A Ga atom (neighbours O at 1.81, 1.85 and 1.88 Å; nearest metal Ga at 2.55 Å; 1.89 Å from the defect) with the most spin in its sphere at an O vacancy (charge +1; the missing O was bonded to 3 Ga; nearest metals Ga at 1.9 Å, Ga at 1.9 Å, Ga at 2.2 Å, Ga at 2.9 Å and Zn at 3.4 Å) in a-InGaZnO4 cooled at a rate of 3 × 10¹² K/s was studied in HSE06 on r²SCAN geometries (remark: not checked against measurements; a learned potential made the glass; this method's Ga and In couplings were 30 to 70% too small in two measured radicals; the isotropic part lacks core polarization; this form is never the stable one in HSE06), where its ⁶⁹Ga isotropic hyperfine coupling constant equals 1422 MHz, its smallest-magnitude principal value of the ⁶⁹Ga hyperfine tensor equals 1335 MHz, its ⁶⁹Ga HFC tensor principal value of intermediate magnitude equals 1339 MHz and its largest-magnitude principal value of the ⁶⁹Ga hyperfine tensor equals 1590 MHz.